{"compound": "Sc3Ru3Ge2P", "space_group": "P-62m, no. 189", "method": "r2SCAN meta-GGA", "⟨V_Bader⟩(Sc) [Å³]": 10.2, "⟨V_Bader⟩(Ru) [Å³]": 18.7, "⟨V_Bader⟩(Ge) [Å³]": 20.5, "⟨V_Bader⟩(P) [Å³]": 13.6}
{"compound": "Y2NiRuAl4", "space_group": "Amm2, no. 38", "method": "r2SCAN meta-GGA", "elastic constant C11 [GPa]": 162, "elastic constant C12 [GPa]": 91.4, "elastic constant C13 [GPa]": 53.9, "elastic constant C22 [GPa]": 179, "elastic constant C23 [GPa]": 62.6, "elastic constant C33 [GPa]": 120}
{"compound": "Mg6Pd2Pt", "space_group": "P-3m1, no. 164", "method": "r2SCAN meta-GGA", "volume [Å³/atom]": 17.5}
{"compound": "silver sodium nitrite", "space_group": "Fdd2, no. 43", "method": "r2SCAN meta-GGA", "4d-projected electron count per Ag site in the occupied bands": 9.9, "centroid of the occupied Ag 4d PDOS (E_VBM = 0) [eV]": -1.93, "2p-projected electron count per N site in the occupied bands": 2.6, "centroid of the occupied N 2p PDOS (E_VBM = 0) [eV]": -6.71, "2p-projected electron count per O site in the occupied bands": 4.5, "centroid of the occupied O 2p PDOS (E_VBM = 0) [eV]": -4.34}
{"compound": "ordered Ba0.125Sr0.75Ca0.125", "space_group": "C2/m, no. 12", "method": "r2SCAN meta-GGA", "volume [Å³/atom]": 56.0}
{"compound": "Ag4In5Ga2", "space_group": "P-1, no. 2", "method": "r2SCAN meta-GGA", "bulk modulus [GPa]": 60}
{"compound": "Mn6RuRh", "space_group": "P4/mmm, no. 123", "method": "r2SCAN meta-GGA", "reflectance at 450 nm [%]": 56, "reflectance at 550 nm [%]": 57, "reflectance at 633 nm [%]": 56, "reflectance at 650 nm [%]": 56}
{"compound": "TiTa4W", "space_group": "C2/m, no. 12", "method": "r2SCAN meta-GGA", "elastic constant C46 [GPa]": -1.2}